First-principles data

Zr₄GeN₂ in Cmcm, (023) facet; r2SCAN; surface energy 1.9 J/m2
MoPt2-type Pt₂W, (001) facet; RPBE; surface energy 2.1 J/m2
GaAu₂BO₄ in I4̄, (121) facet; r2SCAN (remark: perhaps lowered by a distortion); surface energy 0.2 J/m2
Zr₂ScSb in P4₂/mmc, (210) facet; PBEsol; surface energy 1.6 J/m2